Si(111):H (one H per top-layer Si), reaction Si-H* + ZrCl4 → Si-ZrCl3* + HCl (ligand exchange on a hydrogen-ended surface), periodic cell with a 1.15 nm² cross section by transition-state theory on HSE06-D3(BJ)//r2SCAN+rVV10 (remark: not checked against measurements) => log_10 k(300 °C) for barrier crossing by the adsorbed reactant (k in s⁻¹) -3.8, log_10 k(400 °C) for barrier crossing by the adsorbed reactant (k in s⁻¹) -1.4